DFT results

MgSc3Se (No. 65) was studied in r²SCAN, where its ΔH_f equals -0.5 eV per atom.

AgMnTe2 (No. 8) was studied in LDA, where its density of electronic states g(E) within roughly 0.4 eV on either side of the Fermi level equals 0.488 states/eV per atom and its maximum local spin moment equals 3.915 Bohr magnetons.